First-principles data

formula & symmetry & method & result \\
\hline
Zr$_{2}$Ge & #62 & r2SCAN & Bader volume averaged over Zr sites 17.9 Å3; Bader volume averaged over Ge sites 25.5 Å3 \\
Nb4GaAl & P4/mcc & r2SCAN & volume 17.2 Å³/atom \\